{"compound": "GdIrGe", "space_group": "Pnma", "method": "r²SCAN", "mean Bader effective charge QB of Gd [e]": 1.56, "mean Bader effective charge QB of Ir [e]": -1.36, "mean Bader effective charge QB of Ge [e]": -0.20}
{"compound": "Al(NH3)2Br3", "space_group": "C2/m", "method": "r²SCAN+rVV10", "mean Bader effective charge QB of Al [e]": 2.45, "mean Bader effective charge QB of N [e]": -1.36, "mean Bader effective charge QB of H [e]": 0.45, "mean Bader effective charge QB of Br [e]": -0.80}